formula; symmetry; case; method; result
W₄BO; I-4m2; -; DFT (LDA); density of states within about 0.2 eV of the Fermi energy 0.462 states/eV per atom
PtPdGeSi; Pmn2₁; -; SCAN; density of states within about 0.2 eV of the Fermi energy 0.236 states/eV per atom
InCu₂Sb (11-20) surface; P-6m2; 8.4 Å slab; AM05; density of states within about 0.2 eV of the Fermi energy 0.499 states/eV per atom
iron mononitride; -; slab cut parallel to the (110) plane, ~9 Å thick, outermost Fe replaced by Mn; DFT (LDA); density of states within about 0.2 eV of the Fermi energy 0.511 states/eV per atom
Al2MnCu; P4/mmm; (110) surface, 6.0 Å film; DFT (PBEsol); "density of states within about 0.2 eV of the Fermi energy 0.527 states/eV per atom; spin polarization P close to the Fermi level -46.08 %; maximum local spin moment 3.056 μB"
PtNi₃Al₄ (110) surface; P4/mmm; 8.2 Å slab; DFT (LDA); density of states within about 0.2 eV of the Fermi energy 0.422 states/eV per atom
tetrapalladium sulfide (100) surface; P-42₁c; 5.1 Å slab; DFT (r2SCAN); density of states within about 0.2 eV of the Fermi energy 1.007 states/eV per atom
ScAg₂; -; slab cut parallel to the (001) plane, ~14 Å thick, outermost Ag replaced by Cu; PW91; density of states within about 0.2 eV of the Fermi energy 0.789 states/eV per atom